Simulation summary

| Formula | Space group | Case | Functional | Remark | Formation energy [eV] |
|---|---|---|---|---|---|
| BiInSb6Te12 | P1 | neutral Te vacancy (site 1 of 12), 40-atom cell, from the pure elements | HSE06+D3(BJ) | doubtful: it includes the strain energy of another functional's geometry | 2.02 |
| monoclinic ZrCu$_5$Al$_7$ | No. 5 | neutral aluminum antisite on the copper site (next to 6 Al and 4 Cu), supercell size: 26 atoms, reference: pure elements | rMS-RPBEl | doubtful: it includes the strain energy of another functional's geometry | 0.78 |
| Mg3Ni8Sn | Cm | neutral Ni vacancy (site 3 of 4), 36-atom cell, from the pure elements | DFT (r2SCAN) | - | 1.18 |
| trigonal TiSn$_2$PtSe$_8$ | No. 156 | neutral selenium vacancy defect (site 7 of 8), supercell size: 36 atoms, reference: pure elements | SevenNet-l3i5 (machine-learned potential) | doubtful: it includes the strain energy of another functional's geometry | 0.78 |
| HfTi5Nb2N8 | I4/mmm | neutral Nb vacancy, 32-atom cell, from the pure elements | DFT (PBEsol) | doubtful | 2.16 |
| orthorhombic ordered Sn$_{0.75}$Si$_{0.25}$O$_2$ | No. 71 | neutral oxygen self-interstitial, supercell size: 36 atoms, reference: pure elements | MACE-MPA-0+D3(BJ) (machine-learned potential) | - | 2.03 |
| La5SnGe2 | Fmmm | neutral La vacancy (8-fold site), 32-atom cell, from the pure elements | DFT (r2SCAN) | - | 1.64 |
| orthorhombic KHg$_2$AlS$_4$ | No. 23 | neutral potassium self-interstitial, supercell size: 32 atoms, reference: pure elements | PBEsol+D3(BJ) | doubtful: it includes the strain energy of another functional's geometry | -1.32 |